Simulation summary

compound	case	method	remark	¹⁷O NMR quadrupolar coupling parameter C_Q [MHz]	quadrupole asymmetry parameter η
amorphous InGaZnO4 quenched at 270 K/ps	O atom (bonded to 1 Ga and 2 Zn; to 2 Ga and 2 Zn without the defect; 3.16 Å from the defect) at an O vacancy (charge +2; the missing O was bonded to 1 In, 1 Ga and 1 Zn; nearest metals Zn at 2.1 Å, In at 2.5 Å, Ga at 3.0 Å, Ga at 3.1 Å and Ga at 3.5 Å)	DFT-r2SCAN	such values missed their lab check; a learned potential made the glass	4.87	0.80